compound & symmetry & case & functional & remark & isotropic ²⁷Al hyperfine coupling a [MHz] & axial ²⁷Al hyperfine coupling b (A∥ = a + 2b) [MHz] \\
\hline
wurtzite AlN & P63mc & Cr on Al's site, charge 0, spin 3/2, about Cs symmetry, nucleus: Al with 4 N at 1.88 to 1.90 Å, 3.13 Å from the atom with the most spin, mean of 2 alike & DD-PBE0 on HSE06 geometries & the isotropic part lacks core polarization & 8.89 & 0.80 \\